1. monoclinic In15VSb8P8 (C2): r²SCAN+rVV10 density 5.30 g/cm³, energy above competing phases 80 meV/atom, cohesive energy 3.21 eV/atom